r2SCAN predicts that a scandium atom occupying a tantalum lattice site (site 1 of 2) in orthorhombic Ta3NbW4 (Pmmm) (Sc doping level: 8.33%) has a lattice constant a of 3.228 Å, a lattice constant b of 4.573 Å, a lattice constant c of 9.142 Å, a mean distance from the doped site to its 8 nearest neighbours of 2.838 Å and a change in volume per atom of 0.431 %.
PBEsol gives the (0001) face of rhombohedral Sr4HgPb2 (R-3m) (thickness t = 9.2 Å) a surface energy of 0.37 J/m2.
PBEsol gives orthorhombic ZrNbBi (Fmmm) a bulk modulus of 117 GPa.
r2SCAN+D3(BJ) gives an antimony atom occupying a silicon lattice site in triclinic SiSTe (P-1) (substituted fraction x = 1/12) (remark: doubtful: it includes the strain energy of another functional's geometry) a substitution energy of 1.75 eV.
BLYP gives the (110) surface of V3Ag2 (I4/mmm) (6.4 Å film) a work function of 3.75 eV.
HSE06 predicts that a carbon atom occupying a nitrogen lattice site (site 3 of 3) in trigonal HfTa5N6 (P-3m1) (substituted fraction x = 1/24) has a density of states within about 0.4 eV of the Fermi level of 0.239 states/eV per atom.
r2SCAN gives tetragonal FePd9Ag2 (P4/mmm) a lattice constant a of 3.930 Å and a lattice constant c of 11.73 Å.
SOGGA gives the (101) face of tetragonal HfTi2Al4 (I4/mmm) (thickness t = 8.3 Å) a surface energy of 2.01 J/m2.
LAK predicts that Co3Ni4Al7 (P4mm) (remark: doubtful: it includes the strain energy of another functional's geometry) has a formation energy of -0.52 eV/atom.
LDA gives tetragonal FeRh2S4 (I41/amd) a density of states within about 0.4 eV of the Fermi level of 0.565 states/eV per atom.
PBEsol predicts that the (100) surface of PuTe2 (P4/nmm) (10.9 Å film) has a work function of 4.73 eV.
PBEsol gives a (11-20) film of YIr2O6 (about 10 Å thick, orientation given in the ordered crystal's axes, with sulfur in place of the outermost oxygen) a work function of 5.51 eV.
HSE06 gives neutral antisite manganese on the strontium sublattice in tetragonal SrCaMnO4 (I4mm) (28-site supercell) a computed widest gap near the Fermi level of 1.986 eV, a computed gap between filled and empty levels of 1.986 eV, a net spin moment of the cell of 5 μB and a largest spin moment on one atom of 4.317 μB.
PBEsol+D3(BJ) gives a neutral vacant cesium site in monoclinic Cs2BaI4 (C2/m) (28-site supercell) a computed widest gap near the Fermi level of 3.741 eV and a computed gap between filled and empty levels of 0.000 eV.
r2SCAN gives neutral interstitial lithium in A-La2O3 (30-site supercell) a largest shift of a host atom of 0.387 Å.
PBEsol gives tetragonal LaY2Pd9 (P4/mmm) a density of states within about 0.4 eV of the Fermi level of 0.543 states/eV per atom.